First-principles data

PBE+D4 run on KCaCO₃F, (112̄0)-cut slab, around 8 Å in thickness finished: ionization potential = 5.74 eV
DFT (PBEsol) run on WSeTe, sheet (remark: doubtful) finished: ionization potential = 5.33 eV
DFT (PBEsol) run on tetragonal ordered Hf₀.₅Ti₀.₅O₂(100) slab (I4̄m2), slab thickness = 7.8 Å finished: ionization potential = 6.89 eV
DFT (PBE) run on rhombohedral Zn₅S₂Se₂Te(112̄0) slab (R3m), slab thickness = 6.1 Å finished: ionization potential = 5.71 eV
DFT (PBE) run on Hg2PBr (R3m), (11-20) surface, 6.5 Å film finished: ionization potential = 5.77 eV
LAK run on rhombohedral bismuth antimonide(112̄0) slab (R3m), slab thickness = 4.5 Å finished: ionization potential = 4.44 eV
HSE06@PBE run on In2GaP2As (Imm2), (010) surface, 18.3 Å film finished: ionization potential = 5.34 eV
HSE06@PBE run on orthorhombic ordered GaSe₀.₅S₀.₅(100) slab (Pmn2₁), slab thickness = 5.6 Å finished: ionization potential = 5.96 eV